First-principles data

Compound	System	Method	Remark	Result
NH2/NH-terminated amorphous Si3N4 (4.3 NH2/nm², 4.3 NH/nm²)	WF6 adsorbed on a full inhibitor layer of acetic acid (bound by AcOH + NH2* → C2H3O2* + NH3; 4.3 per nm²), less one molecule per cell,, in-plane cell area 1.16 nm², pressure of the gas 10 Pa	transition-state theory on HSE06-D3(BJ)//r²SCAN+rVV10	not checked against measurements; one patch of a glass that a learned potential made; the slab has a lower form; with estimated vibrations	base-10 logarithm of the equilibrium fractional coverage of the intact adsorbate at 400 °C, without reactions -8.3
reaction NiCp(NO)* → Ni(Cp)* + NO* on Al/Ni-terminated NiAl(110)	-	rev-vdW-DF2	this method puts whole depositions too far uphill	energy of reaction with all species adsorbed separately 0.05 eV
WCl5 adsorbed on Ru(0001), with a quarter layer of O in hcp hollows (2×2)	coverage 0.99 per nm², intact	r²SCAN+rVV10	-	net charge of the adsorbed species by Bader partitioning -0.39 e; ΔΦ_ads 0.65 eV; size of the Hirshfeld-partitioned spin moment on the adsorbed species 1.04 μ_B
a-In-Zn-O (cation ratio In:Zn = 1:3)	Zn atom (bonded to 4 O at 1.92 to 2.03 Å) (the lower in coupling of 2 such), pristine structure from quench run 3	LAK on r²SCAN geometries	such values missed their lab check; a learned potential made the glass	⁶⁷Zn quadrupolar coupling constant C_Q 21.6 MHz
gaseous Mo(NtBu)(NMe2)2	name: (tert-butylimido)bis(dimethylamido)molybdenum	ωB97X-D3(BJ)	a ground state's spin is unsure	zero point energy (ZPE) 7.950 eV
gas-phase dissociative ionization e⁻ + AsH(NHMe)2 → As(NHMe)2 + H⁺ + 2 e⁻	-	CCSD(T)//ωB97X-D3(BJ)	not checked against measurements	thermochemical onset at 0 K 16.57 eV
a-In-Ga-O (cation ratio In:Ga = 3:1)	O atom (neighbours Ga at 1.80 Å (which has 4 O), Ga at 1.90 Å (5 O), In at 2.04 Å (5 O); 3.96 Å from the defect) at interstitial H (charge -1; as H on metal; nearest metals Ga at 1.7 Å, In at 1.7 Å, Ga at 2.6 Å, In at 2.9 Å and In at 3.4 Å)	r2SCAN	not checked against measurements; a learned potential made the glass; usually not the lowest form at this charge; includes a lasting rearrangement of the glass; without the cell's charged background, about 0.2 eV higher per unit of positive charge; with the core hole its sign may differ	O 1s binding energy shift without final-state effects, relative to the O average in the defect-free film -0.34 eV; change in the atom's initial-state O 1s binding energy on introducing the defect -0.70 eV
gas-phase reaction RhCp(CO)(PF3) → RhCp(PF3) + CO	-	ωB97M-V//PBE0-D3(BJ)	not checked against measurements; a ground state's spin is unsure	bond dissociation enthalpy at 298 K 218.8 kJ/mol; reaction Gibbs free energy at 298 K and 1 bar 172 kJ/mol; reaction Gibbs free energy at 500 K and 1 bar 139 kJ/mol; reaction Gibbs free energy at 700 K and 1 bar 106 kJ/mol